First-principles data

We ran optB88-vdW//rev-vdW-DF2 on the surface reaction CH₃C(C)CH₃_ads → CH₃C(C)CH₂_ads + H_ads on single-crystal Ru(101̄1) (remark: the same calculation in rev-vdW-DF2 missed its lab check) and found that its transition-state energy relative to the adsorbed reactant is 0.38 eV.